First-principles data

[r2SCAN+rVV10] CdSnAsP (Cc), at 600 K: lattice heat conductivity = 4.4 W/m·K, κ_lat without phonon-isotope scattering = 4.4 W/m·K, phonon thermal conductivity for a grain size of 100 nm = 2.1 W/m·K, lattice thermal diffusivity (D_lat) = 2.9 mm²/s, isochoric volumetric heat capacity = 1.53 MJ/(m³ K), heat-capacity-weighted relative anharmonic linewidth (% of phonon frequency) = 2.8